DFT results

- glassy In2O3-ZnO-SnO2-WO3 (29.9 mol% In2O3, 29.9 mol% SnO2 and 6.5 mol% WO3, balance ZnO): r2SCAN+rVV10 (remark: a learned potential made the glass) volumetric mass density 6.591 g cm⁻³, Young's modulus (Y) 101 GPa, average cation coordination number 5.33, average distance between bonded atoms 2.085 Å, formation energy per atom (E_form) -1.77 eV/atom
- glassy Zr0.5La0.29Hf0.21O0.85N0.67: r2SCAN+rVV10 (remark: a learned potential made the glass) volumetric mass density 6.655 g cm⁻³, Young's modulus (Y) 123 GPa, average cation coordination number 5.92, average distance between bonded atoms 2.256 Å, formation energy per atom (E_form) -2.77 eV/atom
- glassy Si0.09C0.85N0.06 (ρ = 3.176 g/cm³): r2SCAN+rVV10 (remark: a learned potential made the glass) Young's modulus (Y) 567 GPa, average coordination number Z 3.65, average distance between bonded atoms 1.575 Å, formation energy per atom (E_form) 0.520 eV/atom, calculated pressure 13 GPa
- glassy SiO2-La2O3-TiO2 (21.2 mol% La2O3 and 13.3 mol% TiO2, balance SiO2): r2SCAN with HSE06's shift (remark: a learned potential made the glass) calculated optical band gap (Tauc) 4.91 eV, optical constant n at 633 nm 1.797
- glassy Se65Sb35: r2SCAN with HSE06's shift (remark: a learned potential made the glass; this method failed a lab check: Tauc gap, between like materials) calculated optical band gap (Tauc) 1.35 eV
- non-crystalline Fe51Co37Ta12: DFT (r2SCAN) (remark: a learned potential made the glass) volumetric mass density 9.708 g cm⁻³, average coordination number Z 12.7, average distance between bonded atoms 2.610 Å, formation energy per atom (E_form) 0.0679 eV/atom
- glassy La2O3-Nb2O5 (43 mol% Nb2O5, balance La2O3): DFT (r2SCAN) (remark: a learned potential made the glass) static dielectric constant ε0 22.5
- glassy Se62S23Si15: r2SCAN with HSE06's shift (remark: a learned potential made the glass; this method failed a lab check: Tauc gap, between like materials) calculated optical band gap (Tauc) 1.71 eV
- amorphous Ag6Se50Te44: r2SCAN with HSE06's shift (remark: a learned potential made the glass) optical constant n at 1550 nm 4.334
- glassy Sb0.4Se0.1S0.5: DFT (r2SCAN) (remark: a learned potential made the glass) static dielectric constant ε0 23.3
- amorphous Sn52Si28W20 oxide: r2SCAN+rVV10 (remark: a learned potential made the glass) volumetric mass density 5.254 g cm⁻³, Young's modulus (Y) 73.9 GPa, average cation coordination number 5.05, average distance between bonded atoms 1.914 Å, formation energy per atom (E_form) -2.13 eV/atom
- glassy Si0.2C0.15N0.15H0.5 (ρ = 2.210 g/cm³): r2SCAN with HSE06's shift (remark: a learned potential made the glass; this method failed a lab check: refractive index) optical constant n at 633 nm 2.055
- glassy Si0.54B0.46O1.52N0.17: r2SCAN with HSE06's shift (remark: a learned potential made the glass) calculated optical band gap (Tauc) 5.82 eV, optical constant n at 633 nm 1.501
- glassy Se63Si37: r2SCAN with HSE06's shift (remark: a learned potential made the glass; this method failed a lab check: Tauc gap, between like materials) calculated optical band gap (Tauc) 2.41 eV
- glassy ZnO-GeO2-In2O3 (25 mol% GeO2 and 4.2 mol% In2O3, balance ZnO): r2SCAN with HSE06's shift (remark: a learned potential made the glass) optical constant n at 633 nm 1.943
- amorphous Zr41Si29Hf25Ti5 oxide: r2SCAN+rVV10 (remark: a learned potential made the glass) volumetric mass density 5.413 g cm⁻³, Young's modulus (Y) 106 GPa, average cation coordination number 5.53, average distance between bonded atoms 2.003 Å, formation energy per atom (E_form) -3.42 eV/atom
- glassy Ta2O5-TiO2-PbO (33.3 mol% Ta2O5 and 16 mol% PbO, balance TiO2): r2SCAN+rVV10 (remark: a learned potential made the glass) volumetric mass density 6.760 g cm⁻³, Young's modulus (Y) 93.5 GPa, average cation coordination number 5.80, average distance between bonded atoms 2.044 Å, formation energy per atom (E_form) -3.01 eV/atom
- glassy Al2O3/B2O3/MgO-doped SiO2 (8.6 mol% Al2O3, 5.7 mol% B2O3 and 5.7 mol% MgO): r2SCAN with HSE06's shift (remark: a learned potential made the glass) calculated optical band gap (Tauc) 7.07 eV, optical constant n at 633 nm 1.466
- glassy Se37Te27Ge26Ag10: r2SCAN with HSE06's shift (remark: a learned potential made the glass) optical constant n at 1550 nm 3.716
- glassy Si0.95Al0.05O1.2N0.52: r2SCAN+rVV10 (remark: a learned potential made the glass) volumetric mass density 2.523 g cm⁻³, Young's modulus (Y) 112 GPa, average cation coordination number 4.00, average distance between bonded atoms 1.673 Å, formation energy per atom (E_form) -2.29 eV/atom
- glassy Te50S28Si22: r2SCAN with HSE06's shift (remark: a learned potential made the glass) optical constant n at 1550 nm 2.951
- amorphous W50B40Ni10: DFT (r2SCAN) (remark: a learned potential made the glass) volumetric mass density 14.70 g cm⁻³, average coordination number Z 11.2, average distance between bonded atoms 2.524 Å, formation energy per atom (E_form) 0.00425 eV/atom
- glassy Se55Ge30As15: DFT (r2SCAN) (remark: a learned potential made the glass) static dielectric constant ε0 12.0
- glassy Te70Ag21Se9: r2SCAN+rVV10 (remark: a learned potential made the glass) volumetric mass density 6.435 g cm⁻³, Young's modulus (Y) 27.8 GPa, average coordination number Z 3.44, average distance between bonded atoms 2.837 Å, formation energy per atom (E_form) 0.0621 eV/atom
- glassy ZnO-WO3-GeO2 (20 mol% WO3 and 15 mol% GeO2, balance ZnO): r2SCAN+rVV10 (remark: a learned potential made the glass) volumetric mass density 5.755 g cm⁻³, Young's modulus (Y) 64.0 GPa, average cation coordination number 4.51, average distance between bonded atoms 1.925 Å, formation energy per atom (E_form) -1.83 eV/atom
- glassy As0.5Sb0.2Te0.3: r2SCAN+rVV10 (remark: a learned potential made the glass) volumetric mass density 5.567 g cm⁻³, Young's modulus (Y) 27.2 GPa, average coordination number Z 2.78, formation energy per atom (E_form) 0.0903 eV/atom
- glassy Al2O3-doped SiO2 (8.1 mol% Al2O3): DFT (r2SCAN) (remark: a learned potential made the glass) static dielectric constant ε0 4.20
- amorphous Zn41Ge30W20In9 oxide: DFT (r2SCAN) (remark: a learned potential made the glass) static dielectric constant ε0 11.4
- amorphous Ge48S38Te14: DFT (r2SCAN) (remark: a learned potential made the glass) static dielectric constant ε0 21.3
- glassy Si0.83B0.17O0.73N0.79: DFT (r2SCAN) (remark: a learned potential made the glass) static dielectric constant ε0 6.05
- amorphous Si65Al35 oxide: DFT (r2SCAN) (remark: a learned potential made the glass) static dielectric constant ε0 4.57
- glassy Ta2O5-ZrO2-TiO2 (20.3 mol% ZrO2 and 10.2 mol% TiO2, balance Ta2O5): DFT (r2SCAN) (remark: a learned potential made the glass) static dielectric constant ε0 17.7